{"compound": "LaRhPdSbAs", "space_group": "P4/nmm", "system": "biaxial ε∥ = -3%, (001) plane", "method": "r²SCAN+rVV10", "remark": "doubtful", "electronic density of states near the Fermi level (within about 0.2 eV) [states/eV per atom]": 0.396}
{"compound": "Cs4BiAsO5", "space_group": "Cm", "system": "keeping the Cs4BiSbO5 lattice", "method": "HSE06", "absorption edge at α = 10 μm⁻¹ [eV]": 3.697, "R at 589 nm [%]": 8.871, "589 nm refractive index": 1.848, "optical extinction coefficient at a wavelength of 589 nm": 0.000, "193 nm refractive index": 1.931, "optical extinction coefficient at a wavelength of 193 nm": 0.547}